Computed values

Within r²SCAN, Mn4Mo3P4 [No. 38] is found to have a mean atomic volume of 13.9 Å^3/atom.
Mn4Ru2TlTe2 [P4/nmm] was studied in r²SCAN, where its mean atomic volume equals 21.0 Å^3/atom.
Within PBE, Ir2Mn5PtTe2 [No. 129] is found to have a mean atomic volume of 19.3 Å^3/atom.
ZnPt(CN)4 [P42/mcm] was studied in r²SCAN, where its mean atomic volume equals 19.3 Å^3/atom.